Computed values

| Formula | Space group | Case | Method | Remark | Result | measured |
|---|---|---|---|---|---|---|
| Ba2AuCuAs2 | P-6m2 | - | PET-MAD-S 1.6 (machine-learned potential) | without LO-TO splitting | highest-frequency Γ mode without LO–TO splitting 147 1/cm | - |
| Hf5AlSn2 | C2/c | Ta substituting for Hf (15-fold site), 1 in 20 | OFR2 | doubtful: it includes the strain energy of another functional's geometry | ΔE$_{sub}$ 0.56 eV | - |
| Ca2CoPtN | P4/mmm | - | HSE06 hybrid DFT | doubtful: a missing or small moment may come from starting with too little spin, or none | DOS near E$_F$ (about ±0.4 eV) 0.255 states/eV per atom | - |
| SnY$_2$C | R$\bar{3}$m | neutral vacancy on the Sn sublattice (V$_\text{Sn}$), 28-atom cell | r2SCAN meta-GGA | doubtful: the result may have an error that comes from the set-up or the analysis | average outward movement of the atoms coordinating the defect site -0.114 Å | - |
| chalcopyrite AgAlSe2 | I-42d | Pd substituting for Ag, 1 in 10 | DFT (PBEsol) | - | ΔE$_{sub}$ 0.77 eV | - |
| VTi$_3$C$_2$N$_2$(010) surface | C2/m | 4.5 Å film | r2SCAN meta-GGA | - | specific surface energy 3.22 J m⁻² | - |
| Ni$_2$GeO$_4$ | Fd$\bar{3}$m | Se-for-Ni substitution (Se$_\text{Ni}$), 1 in 8 | CAM-B3LYP | - | calculated widest gap in the density of states around E$_F$ 5.312 eV; calculated occupied-unoccupied gap 5.312 eV; net spin magnetic moment per cell 14 Bohr magnetons; maximum spin magnetic moment on a single atom 1.753 Bohr magnetons | - |
| CuNa$_5$N$_2$ | I4/mmm | - | r2SCAN meta-GGA | - | ΔH$_f$ 0.07 eV per atom | - |
| CsCl$_2$ | I4/mmm | - | DFT-LDA | - | calculated direct gap E$_g$,dir 2.855 eV | - |
| CsTlIn2I4 | P2/m | - | r2SCAN meta-GGA | - | lattice parameter along the a axis 8.830 Å; unit-cell edge length b 5.089 Å; c 8.846 Å | - |
| Ga2Al2B3As7 | I-4m2 | S substituting for As (site 1 of 4), 7.14% S | r2SCAN meta-GGA | - | lattice parameter along the a axis 3.730 Å; c 37.83 Å; average of the 4 shortest interatomic distances from the doping site 2.421 Å; ΔV/V (per-atom volumes) 0.575 % | - |
| Sn$_5$Ge$_2$Si$_5$ | P1 | Tl-for-Sn substitution (Tl$_\text{Sn}$) (site 1 of 5), 1 in 10 | revTPSS | doubtful: it includes the strain energy of another functional's geometry | ΔE$_{sub}$ 0.94 eV | - |
| ScYTe$_3$ | P2$_1$/m | - | HSE06 hybrid DFT | - | calculated direct gap E$_g$,dir 1.177 eV | - |
| YRhPdIn | F-43m | - | DFT (PBEsol) | without LO-TO splitting | highest-frequency Γ mode without LO–TO splitting 182 1/cm | - |
| Cu$_3$ScY$_2$(101) surface | P4/mmm | 12.7 Å film | DFT (PBEsol) | - | specific surface energy 1.59 J m⁻² | - |
| CdAg$_2$Br$_4$ | Fmm2 | - | PET-OMAD-S (machine-learned potential) | - | cell volume per atom 31.0 Å^3/atom | - |
| fergusonite YNbO4 | C2/c | In substituting for Nb, 1 in 4 | HSE06 hybrid DFT | - | lattice parameter along the a axis 7.101 Å; unit-cell edge length b 11.01 Å; c 5.156 Å; average of the 4 shortest interatomic distances from the doping site 2.078 Å; ΔV/V (per-atom volumes) 2.393 % | - |
| Ga$_2$InAsSb$_2$ | Imm2 | - | DFT (PBEsol) | - | ΔH$_f$ -0.15 eV per atom | - |
| GeSi$_3$C$_3$Sn | Pm | - | r2SCAN meta-GGA | - | DOS near E$_F$ (about ±0.4 eV) 0.069 states/eV per atom | - |
| CuAu$_6$ | I4/mmm | - | HSE06 hybrid DFT | doubtful: the cells may differ in a second way, such as a distortion that only some of them made, so their differences needn't come from the stated change | ΔH$_f$ -0.02 eV per atom | - |
| Al$_8$CuRh$_2$ | C2/m | Ge-for-Al substitution (Ge$_\text{Al}$) (13-fold site), 1 in 24 | DFT-LDA | - | DOS near E$_F$ (about ±0.4 eV) 0.279 states/eV per atom | - |
| RhMoP(010) surface | Pnma | 5.8 Å film | r2SCAN meta-GGA | - | mean nearest-neighbour distance 2.299 Å; height difference between the highest and lowest nuclei in the film 4.403 Å; shortest interatomic distance 2.278 Å | - |
| VMoNb$_2$S$_8$ | P$\bar{6}$m2 | Br-for-S substitution (Br$_\text{S}$) (site 2 of 4), 1 in 24 | r2SCAN+D3(BJ)-ATM | - | DOS near E$_F$ (about ±0.4 eV) 0.400 states/eV per atom; spin polarization around the Fermi energy -25.76 %; net spin magnetic moment per cell 7.013 Bohr magnetons; maximum spin magnetic moment on a single atom 1.023 Bohr magnetons | - |
| AlAu$_4$(001) surface | P2$_1$3 | 10.4 Å film | HSE06 hybrid DFT | - | calculated band gap 0.00 eV | bulk AlAu4 (P213): band gap 0 eV (a metal, no gap) |